Calculations on Ni3Sc2 (Cmce) with OFR2 yield a formation energy of -0.46 eV per atom.
With r²SCAN, we obtain for Pd4Pt2La2B (I4/mmm) a formation energy of -0.87 eV per atom.
Calculations on Cd7Gd3 (Cmmm) with MACE-MPA-0 (machine-learned potential) yield a formation energy of -0.26 eV per atom.
Calculations on Al4Pt2Ir (C2/m) with SevenNet-0 (machine-learned potential) yield a formation energy of -0.81 eV per atom.
With PBEsol+D3(BJ), we obtain for Na9NTe3 (Pm-3m) a formation energy of -0.67 eV per atom.
With PET-OMat-S (machine-learned potential), we obtain for RuGe4 (P3_121) a formation energy of -0.09 eV per atom.
Calculations on Sn3AuNi3 (Cm) with GGA-PBEsol yield a formation energy of -0.20 eV per atom.
Calculations on MoV2Se4Te2 (P-6m2) with rev-vdW-DF2 yield a formation energy of -0.54 eV per atom.
With SevenNet-l3i5 (machine-learned potential), we obtain for PtCoFeMn (I-4m2) (remark: not the ground state; doubtful: it relaxed to a cell whose proportions differ from the given one's by over 8%) a formation energy of -0.19 eV per atom.
With GGA-PBEsol, we obtain for Na2O (P-3m1) a formation energy of -1.07 eV per atom. Measurements on Na2O (Fm-3m) find a formation enthalpy of -414.22 kJ/mol (298.15 K).
With DFT-LDA, we obtain for ordered GeS0.375Se0.5Te0.125 (P4/mmm) a formation energy of -0.31 eV per atom.
With GGA-PBEsol, we obtain for Ni2Co5Si2Ge2 (P3m1) a formation energy of -0.36 eV per atom.
Calculations on ordered CdSe0.125Te0.875 (Pmm2) with PET-OMat-S+D3(BJ) (machine-learned potential) yield a formation energy of -0.37 eV per atom.
With rev-vdW-DF2, we obtain for GaLuCl6 (C2) a formation energy of -1.79 eV per atom.
With WC, we obtain for LiZr2Mo (P4/mmm) (remark: doubtful: it includes the strain energy of another functional's geometry) a formation energy of 0.10 eV per atom.
Calculations on Ru5MnSi4 (P4/mmm) with SevenNet-0 (machine-learned potential) (remark: not the ground state) yield a formation energy of -0.54 eV per atom.